alpha-cristobalite SiO2 (101) surface carrying 4.9 × 10¹⁴ single silanols/cm², band of the symmetric C-H stretch of CH3 bonded to Al (2 modes per cell) at the reacting site after the step O-SiMe3* + AlMe3 → O-AlMe2* + SiMe4 (earlier: SiMe3(NMe2) binds at O-H and loses NMe2 as HNMe2), 1.6 nm² surface cell | GGA-PBEsol (remark: not checked against measurements; the product may have lower forms; rough, from few k-points) | infrared intensity (per cell, summed over both in-plane directions): 46 km/mol
otherwise H-covered Si(001)-2×1, band of the symmetric Ge-H stretch of GeH3 bonded to Ge (one mode per cell) at the reacting site after the step Ge2H6(g) → Ge2H5* + H* (at the two atoms of one dimer (bare Si and bare Ge)), 2.4 nm² cell | GGA-PBEsol (remark: not checked against measurements; the product may have lower forms; rough, from few k-points) | infrared intensity (per cell, summed over both in-plane directions): 100 km/mol
amorphous InGaZnO4 with 6.9 OH per nm², band of the twist of SiH2 bonded to two O (one mode per cell) at the reacting site after the step O-SiH3* + H2O → O-SiH2(OH)* + H2 (earlier: SiH3(NiPr2) binds at O-H and loses NiPr2 as HNiPr2), 1.2 nm² cell | GGA-PBEsol (remark: not checked against measurements; one small patch, and a learned potential made the glass; the product may have lower forms) | infrared intensity (per cell, field normal to the surface): 12 km/mol
bare Ru(0001) surface, band of the skeletal bend at Ru bonded to C and 9 Ru (mixed with the skeletal bend at CH2 bonded to C and three Ru; antisymmetric Ru-C stretch of CH2 bonded to C and three Ru; 2 modes per cell) at the reacting site after the step ZnEt* → Zn* + Et* (earlier: ZnEt2 dissociates at its bond to Et), 1.0 nm² surface cell | r2SCAN+rVV10 (remark: not checked against measurements; the product may have lower forms) | infrared intensity (per cell, field normal to the surface): 0.0 km/mol
β-Si3N4(0001) with NH2 and NH coverages of 6.0 and 6.0 nm⁻², band of the symmetric N-H stretch of hydrogen-bonded NH2 bonded to Hf and Si (one mode per cell) at the reacting site after the step N-HfCl3* + N2H4 → N-HfCl2(NHNH2)* + HCl (earlier: HfCl4 binds at N-H and loses Cl as HCl), 1.5 nm² surface cell | rev-vdW-DF2 (remark: not checked against measurements; the product may have lower forms) | infrared intensity (per cell, field normal to the surface): 11 km/mol